ordered GaP0.75Sb0.25 in Cm, (010)-oriented surface, 4.0 Å thick layer by AM05 (remark: doubtful: it includes the strain energy of another functional's geometry) => surface energy 0.52 J/m²
Al1 C1 V2 in R3m, (11-20)-oriented surface, 4.3 Å thick layer by HSE06 (remark: doubtful: it includes the strain energy of another functional's geometry) => surface energy 2.68 J/m²